DFT results

Within r²SCAN+rVV10, MeCHO adsorbed on bare Mo(110) (coverage 0.89 per nm², intact) is found to have a minimum C-Mo distance between adsorbate C and surface Mo of 2.32 Å, a minimum O-Mo distance between adsorbate O and surface Mo of 2.08 Å, a minimum H-Mo distance between adsorbate H and surface Mo of 1.98 Å, a maximum adsorption-induced C–O bond length change of 0.229 Å, a maximum adsorption-induced C–H bond length change of 0.047 Å and a largest adsorption-induced change in C-C bond length of 0.023 Å.

CH3N(CH2)NH2* on the Mo/N-terminated β-Mo2N(001) surface was studied in rev-vdW-DF2, where its nearest surface Mo distance from adsorbate C equals 2.24 Å, its nearest surface Mo distance from adsorbate N equals 2.27 Å, its max. C-N bond length (adsorbate) equals 1.51 Å and its intra-adsorbate N–N bond length equals 1.48 Å.